DFT results

1. VCrPt6 (space group P4/mmm): LDA (remark: doubtful) magnetocrystalline anisotropy per atom (positive favours an easy axis over an easy plane) 0.215 meV per atom, uniaxial magnetocrystalline anisotropy constant Ku (positive for easy axis) 2.435 MJ/m³
2. (1 1 1)-oriented cubic Co surface (space group Fm-3m), 8.0 Å slab: PBEsol (remark: doubtful) magnetocrystalline anisotropy per atom (positive favours an easy axis over an easy plane) 0.055 meV per atom, MAE per unit area of the film (positive for easy axis) 0.682 mJ/m²